Computed values

With DD-r2SCANH with spin-orbit coupling, we obtain for LaY5W4Sb2O24 (P2) a DD-r²SCANH E_g(min. direct) − E_g(fundamental) of 0.00 eV. Calculations on rhombohedral In₂(CN₂)₃ (R3̄c) with DD-r2SCANH with spin-orbit coupling yield a DD-r²SCANH E_g(min. direct) − E_g(fundamental) of 0.00 eV. Calculations on hexagonal CaBeSi₂C₃ (P6₃/mmc) with DD-r2SCANH yield a DD-r²SCANH E_g(min. direct) − E_g(fundamental) of 1.19 eV. Calculations on monoclinic Zn₂TeS (Cm) with DD-r2SCANH with spin-orbit coupling yield a DD-r²SCANH E_g(min. direct) − E_g(fundamental) of 0.00 eV. Calculations on tetragonal LaCuI₄ (P4/nbm) with DD-r2SCANH with spin-orbit coupling yield a DD-r²SCANH E_g(min. direct) − E_g(fundamental) of 0.00 eV. With DD-r2SCANH with spin-orbit coupling, we obtain for orthorhombic InS (indium monosulfide) (Pbca) a DD-r²SCANH E_g(min. direct) − E_g(fundamental) of 0.00 eV. Calculations on rhombohedral Sr₃MoO₆ (R3̄) with DD-r2SCANH with spin-orbit coupling yield a DD-r²SCANH E_g(min. direct) − E_g(fundamental) of 0.00 eV. With DD-r2SCANH with spin-orbit coupling, we obtain for monoclinic LiBTeO₅ (P2₁/c) a DD-r²SCANH E_g(min. direct) − E_g(fundamental) of 0.00 eV. With DD-r2SCANH with spin-orbit coupling, we obtain for monoclinic CdZn₃O₄ (Cm) a DD-r²SCANH E_g(min. direct) − E_g(fundamental) of 0.00 eV. With DD-r2SCANH with spin-orbit coupling, we obtain for Ge5Te2S8 (I-4) a DD-r²SCANH E_g(min. direct) − E_g(fundamental) of 0.12 eV. With DD-r2SCANH with spin-orbit coupling, we obtain for tetragonal TlGaSe₂ (thallium gallium diselenide) (I4/mcm) a DD-r²SCANH E_g(min. direct) − E_g(fundamental) of 0.00 eV. With DD-r2SCANH with spin-orbit coupling, we obtain for orthorhombic Cu₃PS₄ (copper thiophosphate) (Pmn2₁) a DD-r²SCANH E_g(min. direct) − E_g(fundamental) of 0.12 eV. Calculations on orthorhombic LaCuMgS₃ (Cmcm) with DD-r2SCANH with spin-orbit coupling yield a DD-r²SCANH E_g(min. direct) − E_g(fundamental) of 0.21 eV. With DD-r2SCANH with spin-orbit coupling, we obtain for monoclinic InNbMoO₇ (P2₁/m) a DD-r²SCANH E_g(min. direct) − E_g(fundamental) of 0.19 eV. With DD-r2SCANH with spin-orbit coupling, we obtain for tetragonal MgCdSn₂As₄ (I4̄) a DD-r²SCANH E_g(min. direct) − E_g(fundamental) of 0.00 eV. With DD-r2SCANH with spin-orbit coupling, we obtain for rhombohedral GeSi₉ (R3m) a DD-r²SCANH E_g(min. direct) − E_g(fundamental) of 1.20 eV. Calculations on rhombohedral ScAsO₃ (R3̄) with DD-r2SCANH with spin-orbit coupling yield a DD-r²SCANH E_g(min. direct) − E_g(fundamental) of 0.73 eV. With DD-r2SCANH with spin-orbit coupling, we obtain for monoclinic Ca₂SbN₃ (C2/m) a DD-r²SCANH E_g(min. direct) − E_g(fundamental) of 0.00 eV. With DD-r2SCANH with spin-orbit coupling, we obtain for Cd2In2Te5 (C2) a DD-r²SCANH E_g(min. direct) − E_g(fundamental) of 0.00 eV. With DD-r2SCANH with spin-orbit coupling, we obtain for CuIn3P2S2 (P-4m2) a DD-r²SCANH E_g(min. direct) − E_g(fundamental) of 0.00 eV. Calculations on monoclinic Lu₂Hf₂O₇ (lutetium hafnate) (C2/m) with DD-r2SCANH with spin-orbit coupling yield a DD-r²SCANH E_g(min. direct) − E_g(fundamental) of 0.20 eV. With DD-r2SCANH with spin-orbit coupling, we obtain for monoclinic HgIn₄Ge₄Si₅As₆ (Cc) a DD-r²SCANH E_g(min. direct) − E_g(fundamental) of 0.00 eV. Calculations on HfGe2MoTe3O2F16 (C2) with DD-r2SCANH with spin-orbit coupling yield a DD-r²SCANH E_g(min. direct) − E_g(fundamental) of 0.00 eV. Calculations on Cd3Zn4Al4Se12 (P1) with DD-r2SCANH with spin-orbit coupling yield a DD-r²SCANH E_g(min. direct) − E_g(fundamental) of 0.08 eV.